Relaxed structures from a DFT study of the reaction Si-C + CH3OH → Si-OCH3 + H-C of one molecule with one Si-C bond in hydrogenated amorphous silicon carbide (SiC:H) with 42% H (modelled as Si40C44H60)

They can include metastable forms, forms that only their symmetry keeps from distorting, and reference structures, such as a clean host or a free molecule. Many lattices were held, and may come from another functional. Learned potentials proposed many of the starting structures, and made any amorphous part.

A cell of the film with the gas or its products, at a minimum along the reaction's path (45 C, 64 H, 1 O and 40 Si atoms), relaxed in r2SCAN+rVV10:
150
Lattice="11.5108 0.0147 0.3365 0.017 11.3964 0.351 0.337 0.3487 11.2962" pbc="T T T"
C 2.856 0.726 0.273
H 7.463 1.203 0.33
H 0.708 6.414 0.259
Si 1.098 1.396 0.438
H 10.51 3.639 0.504
C 3.732 3.784 0.544
H 2.706 4.161 0.484
H 6.657 7.98 0.493
H 8.924 6.153 0.575
C 8.047 0.445 0.901
Si 10.379 8.01 0.945
C 11.157 0.243 0.993
H 5.378 10.1 1.08
Si 9.634 1.406 1.24
H 6.843 5.424 1.442
C 9.447 6.508 1.472
H 4.006 3.713 1.601
H 10.182 5.726 1.718
Si 1.721 8.86 1.681
C 1.019 2.445 2.006
H 1.713 3.292 2.05
C 5.277 10.466 2.108
H 1.954 5.655 2.206
Si 3.594 11.38 2.233
Si 6.75 0.12 2.264
H 4.75 6.646 2.258
H 6.745 8.422 2.346
H 7.78 4.259 2.361
C 11.271 8.836 2.416
H 6.229 1.512 2.469
H 11.528 2.876 2.495
C 7.173 5.17 2.459
H 9.652 1.871 2.658
Si 2.358 6.999 2.693
H 8.33 8.954 2.766
Si 8.32 6.601 2.918
C 2.794 9.817 2.905
Si 11.054 10.611 2.856
H 6.283 4.921 3.031
H 3.793 2.213 3.07
C 4.228 7.152 3.084
C 7.516 8.284 3.11
Si 4.465 9.07 3.188
C 3.374 1.217 3.256
H 9.673 10.77 3.363
Si 1.523 1.407 3.536
H 11.496 5.006 3.757
C 0.675 11.107 4.006
H 3.869 0.826 4.153
C 1.278 7.678 4.173
Si 10.917 8.039 4.187
H 4.155 4.75 4.272
H 1.947 5.02 4.294
C 7.325 10.979 4.341
C 9.425 6.604 4.431
Si 1.845 9.638 4.477
H 8.359 11.295 4.479
H 0.719 3.389 4.639
H 6.7 0.199 4.672
H 8.672 3.659 4.654
Si 4.558 6.139 4.669
Si 6.965 9.166 4.702
H 10.141 2.734 4.946
H 6.5 4.721 4.94
Si 10.536 5.22 4.882
C 5.117 9.216 4.925
H 9.823 0.378 5.062
C 1.284 2.549 5.055
H 2.292 2.963 5.213
C 9.609 3.647 5.229
Si 1.649 6.16 5.186
C 6.314 5.717 5.362
H 4.849 8.25 5.383
Si 11.044 10.983 5.747
H 4.568 0.302 5.8
Si 8.025 6.522 5.784
C 10.632 9.109 5.751
C 3.249 6.56 6.052
C 7.611 8.267 6.251
Si 4.443 10.225 6.338
H 6.008 5.487 6.396
C 11.535 5.881 6.38
C 2.566 9.767 6.375
H 8.304 11.428 6.513
Si 0.62 2.075 6.764
H 3.478 5.823 6.839
Si 9.118 9.098 6.877
C 11.583 0.287 7.046
Si 11.448 7.741 6.967
Si 2.376 7.995 6.992
Si 9.223 3.701 7.054
H 8.183 2.671 7.29
C 8.484 5.457 7.346
C 8.518 10.846 7.414
H 5.435 7.103 7.511
Si 0.295 4.853 7.582
H 1.748 4.524 7.688
H 7.481 5.16 7.703
Si 6.435 8.177 7.71
Si 1.572 10.726 7.836
H 3.828 0.366 7.902
C 5.542 9.811 7.851
H 6.439 0.999 7.951
C 10.824 3.28 7.984
C 10.056 8.03 8.202
H 4.533 2.857 8.394
Si 6.936 10.978 8.417
Si 10.021 11.346 8.405
Si 2.203 2.01 8.558
Si 8.938 6.657 8.73
H 4.904 9.773 8.746
C 2.772 7.734 8.801
C 2.902 11.655 8.805
H 2.604 6.661 8.981
H 3.84 7.907 8.981
C 3.7 3.022 9.092
H 3.491 4.1 9.109
H 11.558 5.715 9.109
H 7.07 2.513 9.32
C 7.39 7.596 9.253
Si 10.462 9.377 9.426
C 0.696 9.999 9.391
O 7.699 3.194 9.607
C 9.975 0.83 9.664
H 6.687 6.892 9.727
Si 10.7 2.564 9.765
H 6.14 4.565 9.831
C 0.949 1.979 9.909
H 9.458 5.915 9.911
Si 1.745 8.643 10.078
C 7.291 10.596 10.192
C 7.023 4.186 10.363
H 4.844 11.001 10.438
H 7.726 5.008 10.504
H 11.547 6.927 10.468
Si 7.765 8.837 10.619
Si 3.39 11.148 10.582
H 6.43 10.954 10.757
Si 11.639 11.647 10.754
H 5.599 2.013 10.859
Si 4.195 2.527 10.871
C 0.561 7.5 10.899
Si 8.842 11.172 11.041
C 9.552 9.346 11.092
C 2.828 9.504 11.287
C 10.107 3.285 11.396
H 6.722 3.819 11.35
H 9.14 3.788 11.393
H 4.703 4.896 11.379
H 3.761 8.93 11.45

A cell of the film with the gas or its products, at a minimum along the reaction's path (45 C, 64 H, 1 O and 40 Si atoms), relaxed in r2SCAN+rVV10:
150
Lattice="11.5108 0.0147 0.3365 0.017 11.3964 0.351 0.337 0.3487 11.2962" pbc="T T T"
C 2.86 0.701 0.293
H 0.705 6.406 0.265
H 7.453 1.193 0.358
Si 1.109 1.383 0.459
H 10.41 3.682 0.5
H 2.857 4.203 0.492
H 6.66 7.994 0.512
C 3.852 3.748 0.554
H 8.933 6.144 0.587
C 8.05 0.437 0.917
C 11.159 0.239 1.012
Si 10.381 8.008 0.957
H 5.386 10.084 1.095
Si 9.637 1.397 1.255
H 6.891 5.36 1.442
C 9.455 6.504 1.484
H 4.121 3.66 1.611
H 10.196 5.727 1.729
Si 1.729 8.842 1.697
C 1.042 2.443 2.015
H 1.752 3.279 2.046
C 5.285 10.449 2.124
H 1.962 5.638 2.218
Si 6.754 0.105 2.28
H 4.764 6.628 2.276
Si 3.602 11.36 2.252
H 7.813 4.226 2.415
H 6.735 8.384 2.368
C 11.282 8.827 2.429
H 6.232 1.496 2.485
H 11.557 2.891 2.499
C 7.199 5.136 2.474
H 9.659 1.881 2.667
Si 2.371 6.981 2.707
H 8.318 8.936 2.761
Si 8.33 6.583 2.932
C 2.803 9.799 2.921
Si 11.063 10.601 2.872
H 6.299 4.896 3.034
H 3.809 2.196 3.082
C 4.239 7.134 3.102
C 7.516 8.263 3.124
Si 4.474 9.052 3.204
C 3.385 1.203 3.272
H 9.682 10.76 3.378
Si 1.536 1.401 3.55
H 11.477 4.93 3.797
C 0.687 11.101 4.016
H 3.878 0.812 4.17
C 1.287 7.663 4.184
Si 10.928 8.024 4.197
H 4.175 4.736 4.3
H 1.952 5.007 4.307
C 9.441 6.592 4.441
C 7.334 10.966 4.354
Si 1.853 9.625 4.491
H 8.369 11.281 4.49
H 0.696 3.367 4.648
H 6.711 0.184 4.687
H 8.629 3.656 4.726
Si 4.577 6.127 4.692
Si 6.974 9.154 4.716
Si 10.526 5.195 4.919
C 5.125 9.205 4.941
H 10.091 2.709 4.998
H 6.523 4.719 4.956
H 9.836 0.372 5.07
C 1.284 2.544 5.066
H 2.283 2.983 5.213
Si 1.659 6.149 5.199
C 9.57 3.626 5.291
C 6.336 5.712 5.384
H 4.86 8.239 5.403
H 4.571 0.294 5.811
Si 8.047 6.527 5.8
C 10.646 9.102 5.756
Si 11.056 10.976 5.757
C 3.26 6.55 6.067
C 7.626 8.269 6.264
H 6.038 5.476 6.421
C 11.546 5.871 6.399
C 2.573 9.757 6.387
Si 4.454 10.216 6.353
H 8.318 11.434 6.523
Si 0.631 2.067 6.777
H 3.49 5.817 6.857
Si 9.132 9.102 6.885
Si 11.462 7.738 6.977
Si 2.387 7.985 7.004
C 11.591 0.281 7.059
Si 9.239 3.737 7.119
C 8.524 5.494 7.363
C 8.53 10.851 7.422
H 8.186 2.768 7.537
H 5.449 7.105 7.519
Si 0.331 4.854 7.601
H 1.783 4.516 7.686
H 7.515 5.215 7.716
Si 6.449 8.174 7.728
Si 1.578 10.713 7.849
H 3.834 0.353 7.922
H 6.448 1.004 7.944
C 5.555 9.809 7.862
C 10.854 3.288 8.012
C 10.08 8.049 8.212
H 4.498 2.779 8.38
Si 6.942 10.988 8.423
Si 10.026 11.348 8.418
Si 2.202 1.979 8.58
Si 8.958 6.69 8.746
C 2.778 7.731 8.814
H 4.92 9.77 8.759
C 2.908 11.632 8.824
H 2.617 6.658 8.999
H 3.846 7.908 8.996
C 3.702 2.979 9.115
H 3.464 4.052 9.111
H 5.355 4.199 9.139
H 11.614 5.717 9.132
O 6.148 4.744 9.254
C 7.407 7.608 9.27
Si 10.468 9.384 9.443
C 0.701 10 9.411
H 7.236 2.985 9.614
C 9.978 0.838 9.675
H 6.723 6.869 9.717
Si 10.731 2.558 9.781
C 0.959 1.971 9.935
H 8.066 4.534 9.875
H 9.492 5.954 9.927
C 7.118 4.008 9.992
Si 1.747 8.636 10.09
C 7.297 10.603 10.2
H 11.541 6.926 10.477
H 4.851 10.976 10.456
Si 7.764 8.841 10.633
Si 3.398 11.122 10.6
H 6.441 10.972 10.765
Si 11.639 11.64 10.774
H 5.614 1.945 10.86
Si 4.224 2.481 10.897
C 0.559 7.495 10.907
H 6.876 3.971 11.064
C 9.556 9.35 11.107
Si 8.845 11.171 11.051
C 2.833 9.483 11.304
C 10.069 3.268 11.391
H 9.069 3.707 11.374
H 4.884 4.802 11.379
H 3.763 8.903 11.46

A cell of the film after the reaction (45 C, 64 H, 1 O and 40 Si atoms), relaxed in r2SCAN+rVV10:
150
Lattice="11.5108 0.0147 0.3365 0.017 11.3964 0.351 0.337 0.3487 11.2962" pbc="T T T"
C 2.837 0.763 0.271
H 7.412 1.151 0.367
Si 1.08 1.453 0.432
H 6.592 7.935 0.516
C 4.185 3.683 0.572
H 8.913 6.135 0.595
H 10.649 3.528 0.687
H 3.255 4.245 0.714
C 8.026 0.426 0.942
C 11.124 0.29 1.002
Si 10.329 8.009 0.959
H 5.339 10.102 1.09
Si 9.606 1.415 1.316
H 6.932 5.281 1.417
C 9.417 6.506 1.497
H 4.627 3.486 1.553
Si 1.665 8.882 1.691
H 10.161 5.738 1.762
C 1.037 2.491 2.003
H 1.775 3.305 2.03
C 5.234 10.475 2.115
H 1.9 5.677 2.201
Si 3.556 11.4 2.232
Si 6.704 0.119 2.292
H 4.698 6.666 2.27
H 6.679 8.413 2.354
C 11.217 8.856 2.417
H 6.2 1.518 2.476
H 11.569 2.968 2.508
C 7.145 5.147 2.486
H 7.722 4.215 2.569
H 9.614 1.835 2.746
Si 2.305 7.021 2.697
H 8.263 8.957 2.77
Si 8.273 6.6 2.931
C 2.742 9.845 2.905
Si 11.014 10.631 2.852
H 6.193 4.993 2.986
H 3.768 2.225 3.079
C 4.171 7.173 3.094
C 7.453 8.283 3.116
Si 4.407 9.089 3.197
C 3.353 1.227 3.261
H 9.628 10.793 3.347
Si 1.506 1.435 3.534
H 11.427 5.006 3.802
C 0.623 11.145 4
H 3.846 0.83 4.156
C 1.224 7.717 4.172
Si 10.856 8.058 4.193
H 4.088 4.78 4.301
H 1.893 5.062 4.303
C 9.375 6.625 4.443
C 7.277 10.978 4.358
Si 1.791 9.674 4.477
H 8.316 11.281 4.49
H 0.657 3.386 4.637
H 6.663 0.202 4.694
Si 4.502 6.168 4.687
Si 6.902 9.169 4.71
H 8.589 3.684 4.782
H 6.447 4.754 4.913
Si 10.463 5.225 4.928
C 5.053 9.242 4.935
C 1.269 2.573 5.042
H 9.756 0.402 5.058
H 10.055 2.758 5.055
H 2.265 3.022 5.175
Si 1.593 6.205 5.191
C 9.537 3.681 5.34
C 6.262 5.738 5.36
H 4.772 8.281 5.396
C 10.569 9.144 5.747
Si 10.985 11.018 5.737
H 4.531 0.337 5.815
Si 7.974 6.542 5.794
C 3.19 6.611 6.064
C 7.546 8.285 6.257
Si 4.389 10.26 6.348
H 5.961 5.478 6.389
C 11.486 5.935 6.389
C 2.504 9.821 6.376
H 8.21 11.456 6.524
Si 0.612 2.108 6.749
H 3.412 5.879 6.857
Si 9.05 9.123 6.869
C 11.517 0.329 7.042
Si 11.389 7.785 6.97
Si 2.309 8.052 6.989
H 8.047 2.683 7.198
Si 9.138 3.714 7.219
C 8.436 5.516 7.355
C 8.439 10.864 7.414
H 5.361 7.124 7.503
Si 0.271 4.89 7.564
H 1.736 4.623 7.697
H 7.423 5.248 7.713
Si 6.364 8.192 7.712
Si 1.503 10.782 7.845
H 3.761 0.409 7.918
C 10.875 3.291 7.925
C 5.48 9.83 7.863
H 6.387 1.011 8.014
C 9.997 8.081 8.208
H 4.446 3.022 8.403
Si 6.869 10.991 8.445
Si 9.943 11.366 8.37
C 2.82 0.294 8.475
Si 2.149 2.056 8.576
Si 8.883 6.699 8.738
C 2.683 7.835 8.803
H 4.836 9.789 8.753
H 2.52 6.766 9.01
H 3.747 8.021 8.993
C 3.627 3.081 9.135
H 6.824 3.476 9.126
H 11.476 5.706 9.116
O 8.871 3.53 9.221
H 3.355 4.141 9.236
C 7.311 7.601 9.252
Si 10.384 9.418 9.438
C 0.586 10.116 9.424
H 9.061 1.647 9.649
C 9.811 0.837 9.661
H 6.633 6.86 9.708
Si 10.593 2.846 9.771
C 7.623 3.717 9.843
C 0.868 2.067 9.913
H 9.392 5.998 9.945
Si 1.647 8.736 10.082
H 7.503 4.755 10.189
C 7.224 10.572 10.226
Si 11.539 0.4 10.423
H 11.482 6.978 10.44
H 4.782 10.973 10.438
Si 7.677 8.802 10.634
Si 3.337 11.172 10.591
H 5.596 1.843 10.657
H 7.493 3.065 10.712
Si 4.262 2.49 10.834
H 6.355 10.943 10.771
C 0.495 7.544 10.874
C 9.479 9.318 11.107
Si 8.762 11.081 11.117
H 5.213 4.686 11.319
C 2.748 9.544 11.299
H 3.67 8.946 11.429
C 10.143 3.324 11.549
H 1.018 6.805 11.499
H 9.264 3.965 11.648

A cell of the film with the gas or its products, at a minimum along the reaction's path (45 C, 64 H, 1 O and 40 Si atoms), relaxed in r2SCAN+rVV10:
150
Lattice="11.4474 0.0899 0.2457 0.0923 10.924 -0.1013 0.2457 -0.1011 11.2469" pbc="T T T"
C 1.98 2.46 0.135
Si 3.13 0.976 0.248
H 6.362 9.409 0.389
C 2.229 10.389 0.438
H 2.911 9.535 0.457
H 2.767 5.948 0.742
C 3.444 5.094 0.796
H 5.497 0.742 0.984
H 7.44 2.75 1.041
C 9.555 5.06 1.013
C 8.714 8.101 0.977
Si 10.567 8.681 1.005
C 10.659 2.072 1.061
H 10.56 5.466 1.19
Si 5.195 5.696 1.166
H 11.384 7.511 1.434
Si 9.628 0.567 1.548
C 4.549 0.977 1.484
Si 0.83 2.516 1.675
H 3.199 4.619 1.757
H 5.718 3.419 1.911
H 4.758 6.863 1.912
H 4.67 1.926 2.008
H 9.126 4.856 2.007
Si 1.31 10.405 2.049
H 4.393 0.199 2.241
H 7.225 10.027 2.162
C 10.896 10.136 2.172
H 0.793 3.871 2.291
H 7.338 1.102 2.415
C 5.816 4.399 2.388
H 2.182 8.119 2.369
H 5.653 8.133 2.539
H 6.886 4.528 2.589
Si 7.862 8.792 2.657
C 8.345 1.162 2.841
H 6.666 6.736 2.763
C 1.406 1.2 2.882
H 8.581 2.228 2.943
C 2.261 9.049 2.949
H 3.32 9.34 2.915
H 2.463 1.392 3.108
C 6.443 7.723 3.174
H 8.733 6.199 3.621
H 10.876 7.934 3.558
H 3.516 5.035 3.693
H 0.885 1.29 3.838
Si 10.589 9.349 3.874
H 4.538 1.953 4.007
Si 4.857 4.447 3.978
H 2.03 8.814 3.985
H 7.985 3.525 4.063
H 10.708 4.396 4.137
H 0.911 6.88 4.109
C 8.786 9.417 4.207
Si 8.377 0.441 4.588
H 10.653 1.519 4.613
H 5.149 9.931 4.604
C 8.841 6.283 4.712
C 4.66 2.735 4.762
Si 5.661 7.366 4.852
H 4.25 7.852 4.893
C 7.801 3.517 5.141
C 0.509 6.545 5.065
Si 10.537 5.459 5.181
C 5.685 5.558 5.229
H 1.037 9.978 5.216
C 9.922 1.383 5.415
H 2.07 2.119 5.448
Si 8.514 7.984 5.46
Si 7.499 5.283 5.574
H 1.287 5.979 5.581
C 11.456 9.696 5.564
Si 6.263 2.514 5.678
H 2.771 5.117 5.691
C 6.842 0.728 5.779
Si 5.943 10.008 5.867
Si 3.281 2.708 6.079
Si 9.299 3.031 6.146
C 6.744 8.232 6.114
H 8.28 9.972 6.297
C 3.148 4.51 6.516
Si 11.426 8.025 6.472
Si 10.394 0.039 6.654
C 10.344 4.576 6.835
Si 4.91 4.989 6.864
C 9.647 7.754 6.981
C 8.825 10.41 7.118
H 0.933 2.773 7.324
C 5.844 3.385 7.34
H 4.387 8.913 7.329
H 2.536 4.688 7.401
C 7.694 5.682 7.446
C 4.907 9.875 7.404
Si 7.635 0.93 7.486
H 4.149 10.64 7.528
H 1.73 6.902 7.566
C 8.556 2.546 7.709
C 3.49 1.887 7.802
Si 9.433 6.056 7.789
Si 6.662 7.267 7.814
C 0.995 7.687 7.78
H 2.974 0.931 7.904
H 4.117 7.032 7.936
H 1.575 8.595 7.995
C 5.011 6.417 8.076
Si 11.538 3.93 8.156
Si 7.382 3.976 8.17
Si 8.959 8.984 8.22
H 0.483 0.643 8.272
C 10.893 0.413 8.411
H 2.849 2.573 8.384
H 0.932 4.972 8.35
Si 5.179 2.202 8.641
Si 9.768 1.854 8.912
Si 6.003 9.985 8.925
C 6.548 0.821 9.012
H 2.125 10.158 8.974
H 4.968 6.038 9.102
C 7.339 8.61 9.118
H 2.783 4.369 9.545
C 9.914 6.332 9.646
H 3.13 8.309 9.552
Si 11.569 7.383 9.661
Si 10.269 10.096 9.671
C 10.918 3.051 9.77
H 3.073 6.559 9.839
H 10.416 5.379 9.89
H 3.945 0.712 10.137
H 5.098 9.802 10.096
H 0.988 6.376 10.199
Si 1.352 10.272 10.243
Si 8.043 1.183 10.265
C 5.11 3.107 10.291
C 3.245 7.527 10.31
Si 6.841 3.992 10.405
H 6.555 6.414 10.373
Si 0.612 1.726 10.528
C 11.484 9.029 10.564
H 4.964 8.409 10.68
Si 3.384 3.739 10.752
O 4.544 7.55 10.87
H 5.31 2.314 11.024
Si 7.945 9.092 11.018
C 9.014 10.69 11.045
H 2.483 7.662 11.084
C 6.917 5.735 11.157
C 8.03 2.786 11.254
Si 9.882 3.296 11.408
Si 8.799 6.284 11.363

A cell of the film with the gas or its products, at a minimum along the reaction's path (45 C, 64 H, 1 O and 40 Si atoms), relaxed in r2SCAN+rVV10:
150
Lattice="11.4474 0.0899 0.2457 0.0923 10.924 -0.1013 0.2457 -0.1011 11.2469" pbc="T T T"
C 1.957 2.443 0.129
H 2.55 7.704 0.174
Si 3.155 1.005 0.261
H 6.399 9.337 0.312
H 2.937 9.562 0.419
C 2.254 10.413 0.409
O 4.538 7.096 0.475
H 6.73 6.006 0.79
C 9.784 5.082 0.896
H 1.848 5.631 0.854
C 8.809 8.101 0.868
Si 10.63 8.713 0.914
H 5.463 0.608 0.986
C 10.65 2.029 0.967
H 7.478 2.799 1.032
H 10.833 5.37 1.042
C 2.747 5.043 1.077
H 11.471 7.555 1.339
Si 9.61 0.55 1.467
C 4.573 0.991 1.504
Si 0.764 2.469 1.641
H 5.134 3.799 1.686
Si 4.147 6.029 1.689
H 2.479 4.399 1.919
H 9.346 4.984 1.903
H 4.838 1.945 1.962
H 7.246 9.986 2.038
Si 1.309 10.422 2.01
C 10.902 10.151 2.099
H 4.359 0.285 2.316
H 7.319 1.083 2.328
H 0.618 3.79 2.29
C 5.312 4.678 2.309
H 6.392 4.835 2.336
H 2.015 8.111 2.409
H 5.572 8.105 2.396
Si 7.847 8.741 2.548
H 6.559 6.691 2.655
C 8.321 1.152 2.764
H 3.3 9.251 2.766
C 1.384 1.199 2.864
H 8.55 2.22 2.864
H 3.775 6.837 2.866
C 2.23 9.06 2.914
C 6.359 7.691 3.042
H 2.438 1.428 3.074
H 10.826 7.938 3.47
H 8.667 6.199 3.561
H 0.868 1.273 3.824
Si 10.548 9.357 3.78
H 4.457 1.961 4.048
H 7.892 3.55 4.007
H 10.66 4.419 4.033
H 3.27 4.95 3.98
H 0.877 6.889 3.985
H 2.077 8.903 3.979
Si 4.677 4.47 4.059
C 8.741 9.412 4.118
Si 8.34 0.448 4.521
H 10.612 1.543 4.528
C 8.798 6.292 4.649
H 5.132 9.965 4.574
C 4.617 2.742 4.798
Si 5.632 7.395 4.789
C 0.484 6.561 4.947
H 4.24 7.919 4.88
C 7.749 3.54 5.095
Si 10.508 5.472 5.086
H 0.99 10.034 5.092
C 5.629 5.588 5.222
C 9.887 1.403 5.334
H 1.268 5.985 5.444
Si 8.503 8 5.39
H 2.053 2.165 5.496
Si 7.464 5.305 5.54
C 11.421 9.728 5.455
C 6.822 0.753 5.745
Si 6.233 2.535 5.676
Si 5.933 10.03 5.834
H 2.652 5.192 5.937
C 6.737 8.25 6.047
Si 3.26 2.742 6.149
Si 9.27 3.049 6.073
H 8.249 9.995 6.257
Si 11.441 8.062 6.357
Si 10.371 0.065 6.572
C 3.147 4.533 6.647
C 10.344 4.584 6.739
Si 4.911 5.037 6.897
C 9.667 7.781 6.894
C 8.81 10.441 7.064
H 0.909 2.754 7.221
H 4.378 8.959 7.325
C 5.839 3.424 7.351
C 7.719 5.712 7.419
H 1.825 6.993 7.378
C 4.917 9.912 7.382
Si 7.616 0.963 7.458
H 4.173 10.693 7.493
H 2.651 4.63 7.613
C 1.096 7.779 7.614
C 8.557 2.571 7.656
Si 9.484 6.083 7.701
Si 6.685 7.31 7.775
H 1.681 8.694 7.783
C 3.475 1.936 7.879
H 3.014 0.955 7.992
Si 11.543 3.928 8.056
C 5.054 6.457 8.121
H 4.142 7.061 8.079
Si 8.983 9.006 8.147
H 0.487 0.663 8.186
Si 7.397 4.001 8.151
H 0.951 4.966 8.225
C 10.897 0.429 8.328
H 2.798 2.591 8.456
Si 5.166 2.296 8.704
Si 9.775 1.87 8.85
Si 5.999 10.016 8.922
H 2.254 10.141 8.943
C 6.536 0.88 9.013
C 7.369 8.643 9.046
H 5.114 6.043 9.136
Si 0.3 7.369 9.272
C 10.145 6.37 9.506
Si 10.303 10.109 9.592
C 10.947 3.055 9.691
H 2.715 4.475 9.662
H 10.649 5.414 9.731
H 1.258 6.518 10.028
H 5.129 9.761 10.091
H 4.016 0.782 10.167
Si 8.056 1.212 10.236
H 3.414 6.467 10.228
H 3.998 8.145 10.216
Si 1.426 10.293 10.173
C 5.087 3.282 10.378
Si 6.9 4.062 10.402
H 6.781 6.533 10.448
Si 0.633 1.714 10.455
C 11.552 9.067 10.466
Si 3.281 3.809 10.864
C 3.69 7.316 10.857
Si 7.976 9.074 10.929
C 7.331 5.775 11.013
C 9.026 10.688 10.967
H 5.308 2.487 11.109
C 8.059 2.819 11.236
Si 9.12 6.318 11.183
Si 9.929 3.3 11.337

A cell of the film after the reaction (45 C, 64 H, 1 O and 40 Si atoms), relaxed in r2SCAN+rVV10:
150
Lattice="11.4474 0.0899 0.2457 0.0923 10.924 -0.1013 0.2457 -0.1011 11.2469" pbc="T T T"
C 1.957 2.443 0.131
H 2.548 7.709 0.164
Si 3.155 1.005 0.261
H 6.398 9.341 0.311
H 2.937 9.562 0.421
C 2.254 10.412 0.41
O 4.536 7.103 0.478
H 1.847 5.642 0.84
H 6.709 6.035 0.776
C 9.777 5.082 0.902
C 8.807 8.103 0.869
Si 10.629 8.714 0.915
H 5.464 0.61 0.984
C 10.649 2.03 0.971
H 7.477 2.798 1.034
C 2.742 5.05 1.069
H 10.825 5.371 1.06
H 11.47 7.555 1.34
Si 9.611 0.551 1.469
C 4.574 0.991 1.503
Si 0.766 2.469 1.643
H 5.118 3.798 1.684
Si 4.143 6.031 1.687
H 2.464 4.411 1.912
H 9.33 4.981 1.904
H 4.838 1.946 1.96
H 7.233 9.982 2.045
Si 1.31 10.421 2.012
C 10.902 10.151 2.101
H 4.362 0.284 2.314
H 7.317 1.077 2.329
H 0.622 3.79 2.294
C 5.307 4.677 2.304
H 6.388 4.83 2.315
H 2.014 8.109 2.412
H 5.588 8.06 2.376
Si 7.846 8.74 2.55
H 6.599 6.669 2.687
C 8.32 1.15 2.765
H 3.301 9.249 2.765
C 1.385 1.198 2.866
H 8.545 2.22 2.863
H 3.773 6.837 2.866
C 2.23 9.059 2.915
C 6.371 7.674 3.042
H 2.439 1.425 3.076
H 10.827 7.939 3.471
H 8.674 6.199 3.563
H 0.869 1.271 3.825
Si 10.549 9.357 3.782
H 4.46 1.96 4.047
H 7.894 3.55 4.008
H 10.663 4.419 4.037
H 3.271 4.945 3.976
H 0.88 6.889 3.989
H 2.079 8.903 3.98
Si 4.68 4.47 4.056
C 8.741 9.412 4.119
Si 8.34 0.448 4.522
H 10.613 1.544 4.529
H 5.134 9.965 4.571
C 8.802 6.292 4.651
C 4.619 2.742 4.796
Si 5.633 7.394 4.788
H 4.242 7.92 4.874
C 0.486 6.561 4.951
C 7.75 3.54 5.096
Si 10.511 5.472 5.09
H 0.991 10.035 5.093
C 5.63 5.588 5.222
C 9.887 1.403 5.335
Si 8.504 7.999 5.392
H 2.056 2.162 5.494
Si 7.465 5.305 5.541
H 1.27 5.987 5.45
C 11.422 9.728 5.457
C 6.823 0.753 5.746
Si 6.234 2.535 5.676
Si 5.933 10.03 5.833
H 2.657 5.189 5.925
C 6.738 8.25 6.047
Si 3.261 2.741 6.146
Si 9.271 3.049 6.075
H 8.25 9.995 6.256
Si 11.441 8.063 6.359
Si 10.371 0.066 6.574
C 3.146 4.533 6.642
C 10.345 4.584 6.743
Si 4.911 5.036 6.896
C 9.668 7.782 6.896
C 8.81 10.442 7.064
H 0.91 2.755 7.225
H 4.381 8.956 7.325
C 5.839 3.425 7.351
C 7.719 5.712 7.42
H 1.825 6.994 7.381
C 4.917 9.911 7.382
Si 7.616 0.964 7.459
H 4.171 10.689 7.494
H 2.645 4.633 7.604
C 1.096 7.779 7.617
C 8.557 2.572 7.657
Si 9.484 6.083 7.704
Si 6.684 7.311 7.775
H 1.68 8.694 7.788
C 3.476 1.935 7.876
H 3.014 0.955 7.989
Si 11.543 3.929 8.06
C 5.053 6.458 8.118
H 4.14 7.061 8.074
Si 8.983 9.007 8.148
H 0.486 0.664 8.188
Si 7.397 4.001 8.152
H 0.951 4.966 8.229
C 10.897 0.431 8.33
H 2.799 2.59 8.453
Si 5.166 2.297 8.704
Si 9.775 1.871 8.852
Si 5.999 10.017 8.922
H 2.252 10.144 8.943
C 6.536 0.88 9.013
C 7.368 8.644 9.047
H 5.109 6.044 9.133
Si 0.298 7.369 9.275
C 10.143 6.37 9.509
Si 10.303 10.11 9.594
C 10.946 3.056 9.694
H 2.715 4.471 9.657
H 10.646 5.413 9.735
H 1.256 6.518 10.031
H 5.13 9.762 10.091
H 4.015 0.783 10.166
Si 8.054 1.213 10.237
H 3.42 6.473 10.221
H 4.004 8.153 10.214
Si 1.425 10.294 10.174
C 5.085 3.282 10.379
Si 6.899 4.063 10.404
H 6.793 6.53 10.417
Si 0.632 1.715 10.458
C 11.551 9.068 10.468
Si 3.279 3.809 10.862
C 3.693 7.323 10.852
Si 7.976 9.076 10.93
C 7.327 5.779 11.007
C 9.026 10.69 10.968
H 5.306 2.485 11.107
C 8.058 2.819 11.239
Si 9.117 6.319 11.187
Si 9.928 3.301 11.341
